Crystal  System  Theory  Remark  Result
α-cristobalite SiO2(101) with 4.9 single silanols per nm²  band of the bend of OH bonded to Hf and Si (mixed with the Si-O stretch of O bonded to Hf and Si; 2 modes per cell) at the reacting site after the step O-HfBr3* + NH3 → O-HfBr2(NH2)* + HBr (earlier: HfBr4 binds at O-H and loses Br as HBr), 1.6 nm² cell  r2SCAN+rVV10  such values missed their lab check in r2SCAN+rVV10; the product may have lower forms  harmonic wavenumber of the band's lowest mode 1027 cm-1; harmonic wavenumber of the band's highest mode 1052 cm-1; harmonic wavenumber (as seen by a field normal to the surface) 1051 cm-1; harmonic wavenumber (as seen by a field parallel to the surface) 1029 cm-1
H-terminated Si(110) (apart from the reaction site)  band of the bend of SiH bonded to three Si (2 modes per cell) beside the reacting site before the step H2O(g) → OH* + H* (at two bonded surface atoms (bare Si and bare Si)), 1.3 nm² cell  r2SCAN+rVV10  -  harmonic wavenumber of the band's lowest mode 619 cm-1; harmonic wavenumber of the band's highest mode 632 cm-1
clean Ir(111) surface  band of the symmetric C-H stretch of CH3 bonded to Pt (2 modes per cell) at the reacting site after the step Pt(MeCp)Me3 → Pt(MeCp)Me2* + Me*, 1.0 nm² cell  r2SCAN+rVV10  such values missed their lab check in r2SCAN+rVV10; other bonds also changed, which the equation doesn't show; the product may have lower forms  harmonic wavenumber of the band's lowest mode 2992 cm-1; harmonic wavenumber of the band's highest mode 2998 cm-1
β-Si3N4(10-10) with 4.5 NH2 and 4.5 NH per nm²  band of the wag of NH2 bonded to Si (mixed with the motion of the slab's own bonds; 6 modes per cell), 1.3 nm² cell  r2SCAN+rVV10  such values missed their lab check in r2SCAN+rVV10; less sure, as it couples to atoms that were held  harmonic wavenumber of the band's lowest mode 704 cm-1; harmonic wavenumber of the band's highest mode 732 cm-1